Simulation summary

When trigonal Cu3In5Al in P3m1 is calculated with DFT (PBEsol), the formation energy from the elements is 0.0 eV atom⁻¹. When orthorhombic ScBP2 in Amm2 is calculated with DFT (r2SCAN) (remark: doubtful: it includes the strain energy of another functional's geometry), the formation energy from the elements is -0.5 eV atom⁻¹. We ran r2SCAN+rVV10 on orthorhombic MnWSi2 in Amm2 (remark: doubtful: it includes the strain energy of another functional's geometry) and found that its formation energy from the elements is 0.0 eV atom⁻¹. When HfZrNb2O8 in P422 is calculated with SevenNet-l3i5 (machine-learned potential), the formation energy from the elements is -2.8 eV atom⁻¹. We ran revPBE on hexagonal InSn in P6_3/mmc (remark: doubtful: it includes the strain energy of another functional's geometry) and found that its formation energy from the elements is 0.2 eV atom⁻¹. When monoclinic Ge2HfN4 in P2_1/m is calculated with PBE+rVV10L (remark: doubtful: it includes the strain energy of another functional's geometry), the formation energy from the elements is -0.6 eV atom⁻¹. We ran DFT (PBEsol) on tetragonal niobium disulfide in I4_1/amd and found that its formation energy from the elements is -1.0 eV atom⁻¹. As measured, NbS2 (phase not stated) has a formation enthalpy of -356 kJ/mol (298.15 K). We ran PW91 on BiFeO3 in P4mm (remark: doubtful: it includes the strain energy of another functional's geometry) and found that its formation energy from the elements is -1.2 eV atom⁻¹. When B-type scandium oxide in C2/m is calculated with DFT (PBE) (remark: doubtful: it includes the strain energy of another functional's geometry), the formation energy from the elements is -3.5 eV atom⁻¹. When Sc2O3 (Ia-3) is measured, the formation enthalpy is -1906.7 kJ/mol (298 K). When monoclinic BAlSbAs in Cm is calculated with DFT (PBEsol), the formation energy from the elements is 0.2 eV atom⁻¹. When rhombohedral SrCaRh3O8 in R3m is calculated with DFT (PBEsol), the formation energy from the elements is -1.5 eV atom⁻¹. When Ni4GeSi3 in P21 is calculated with MACE-MPA-0 (machine-learned potential), the formation energy from the elements is -0.5 eV atom⁻¹.